DFT results

Within r2SCAN, Fe3MgO6 (space group #146) is found to have a ΔEf of -1.84 eV per atom.